Calculated properties

[r²SCAN] Mg2BiS (space group R-3m): mean ε2 over 800–2500 nm (interband only, no Drude term) = 1.1
[r²SCAN] L10 CoNi (space group P4/mmm): CIE L* = 84, CIELAB a* (+ red, − green) = -1, colour coordinate b* = -1, CIE 1976 a,b chroma = 1
[r²SCAN] Sc3Ru3GaGe2 (space group P-62m, No. 189): mean ε2 over 800–2500 nm (interband only, no Drude term) = 21
[r2SCAN+rVV10] C10H11N3O3 (space group Cc, No. 9): average atomic basin volume of carbon from Bader analysis = 9.3 Å³, average atomic basin volume of hydrogen from Bader analysis = 5.0 Å³, average atomic basin volume of oxygen from Bader analysis = 16.6 Å³, average atomic basin volume of nitrogen from Bader analysis = 13.1 Å³
[r²SCAN] CaAg2Zn3 (space group P6/mmm, No. 191): calcium 3d density of states at the Fermi energy per eV per calcium atom = 0.55, silver 4d density of states at the Fermi energy per eV per silver atom = 0.036, zinc 3d density of states at the Fermi energy per eV per zinc atom = 0.006
[r²SCAN] Ni2PdTe4 (space group Fd-3m, No. 227) (remark: metallic, and in good metals electrons carry most of the heat): ratio of bulk modulus to shear modulus = 3.40, longitudinal acoustic velocity = 3.86 km s⁻¹, transverse acoustic velocity = 1.78 km s⁻¹, mean acoustic wave velocity = 2.00 km s⁻¹, characteristic Debye temperature Θ = 210 K, minimum lattice thermal conductivity κ_min = 0.51 W/(m K)
[r2SCAN+rVV10] LaGaBi2 (space group P4/mmm, No. 123): Bi 6s PDOS per atom integrated over occupied states = 1.7, centroid of the occupied Bi 6s PDOS (EF = 0) = -11.02 eV, Bi 6p PDOS per atom integrated over occupied states = 3.1, centroid of the occupied Bi 6p PDOS (EF = 0) = -2.76 eV
[r²SCAN] BaAuGa2Ge (space group I4mm, No. 107): plasma energy = 4.58 eV, RMS Fermi velocity = 7.43 ×10⁵ m/s, ρ0 × λ = 18.5 ×10⁻¹⁶ Ω m², lowest Drude plasma frequency = 3.26 eV, plasma frequency along the direction where it is highest = 5.11 eV, ρ0λ along the best axis = 14.7 ×10⁻¹⁶ Ω m²